Relaxed structures from a DFT study of the aqueous cleavage of the Si-C bond of Si(OH)2-CH2 in the ring Si(OH)2CH2(SiH2CH2) (a cluster model of SiC or SiCO) by OH⁻; 3 further explicit waters

They can include metastable forms and fragments. Learned potentials proposed many of the starting structures.

The reactants' complex (2 C, 15 H, 6 O and 2 Si atoms, charge -1, singlet), relaxed in B3LYP-D4 in a continuum of water:
25
pbc="F F F"
O -0.935 1.186 0.312
Si 0.616 0.863 0.08
O 0.999 0.606 -1.53
C 1.369 -0.552 1.117
Si 2.864 0.571 1.394
C 1.938 2.072 0.709
O -2.348 -0.83 1.162
O -2.514 1.18 -1.781
O -1.197 -2.672 -0.479
O -1.001 -0.964 -2.682
H -2.143 -0.974 2.097
H -1.791 -0.028 0.884
H 1.541 -1.517 0.616
H 0.815 -0.731 2.054
H 3.328 0.693 2.804
H 4.037 0.19 0.56
H 1.557 2.712 1.523
H 2.453 2.704 -0.03
H -0.288 -2.776 -0.16
H -1.924 1.225 -0.96
H -3.396 0.955 -1.449
H -1.09 -1.622 -1.952
H -1.616 -2.044 0.168
H 0.373 0.012 -2.008
H -1.65 -0.258 -2.451

The products' complex (2 C, 15 H, 6 O and 2 Si atoms, charge -1, singlet), relaxed in B3LYP-D4 in a continuum of water:
25
pbc="F F F"
O 0.102 -0.623 -2.317
Si 1.125 -0.794 -1.009
O 2.492 -1.506 -1.668
C 1.715 0.892 -0.46
Si 0.419 2.166 -0.018
C -0.708 1.625 1.374
O -2.085 -1.825 0.483
O -2.533 -0.144 -1.595
O 1.335 -1.366 2.62
O 0.472 -1.665 0.159
H -0.838 -0.413 -2.107
H 2.398 -2.434 -1.93
H 2.34 1.323 -1.263
H 2.373 0.761 0.418
H -0.404 2.485 -1.221
H 1.089 3.442 0.372
H -1.432 2.417 1.622
H -0.122 1.401 2.281
H -1.267 0.719 1.097
H -2.48 -0.741 -0.802
H -2.629 0.749 -1.231
H 1.048 -0.483 2.893
H 1.008 -1.458 1.669
H -2.346 -2.734 0.276
H -1.073 -1.795 0.357

An intermediate (2 C, 15 H, 6 O and 2 Si atoms, charge -1, singlet), relaxed in B3LYP-D4 in a continuum of water:
25
pbc="F F F"
O 1.193 1.331 -0.287
Si 0.536 -0.349 -0.116
O -0.132 0.154 1.386
C 2.252 -1.226 -0.098
Si 1.493 -2.721 0.736
C -0.206 -2.207 0.174
O -2.883 0.577 1.079
O -2.245 1.89 -1.361
O -0.328 3.507 -0.139
O -0.318 -0.1 -1.598
H 1.782 1.42 -1.049
H 0.171 1.036 1.648
H 2.506 -1.484 -1.144
H 3.11 -0.695 0.342
H 1.665 -2.681 2.219
H 2.005 -4.057 0.298
H -0.458 -2.715 -0.776
H -1.054 -2.332 0.865
H -1.944 0.36 1.277
H -1.692 2.587 -0.942
H -2.814 1.059 0.226
H 0.266 2.698 -0.166
H -0.496 3.664 0.802
H -0.821 -0.892 -1.838
H -1.587 1.176 -1.538
